DFT results

| formula | case | theory | remark | solution energy (taking up wurtzite BeO and giving off rutile TiO2) [eV per Be] | vacuum-level step change ΔΔE_vac (doped minus undoped, dopant side minus opposite side) [eV] |
|---|---|---|---|---|---|
| freestanding anatase (I41/amd) TiO$_2$ (101) slab with 6 cation layers | 2×1 cell, bare, doped with 1 Be for Ti and 1 O vacancy per 39 Å² cell, dopants in the outermost cation layer | r2SCAN+rVV10 | not checked against measurements | 1.336 | 0.14 |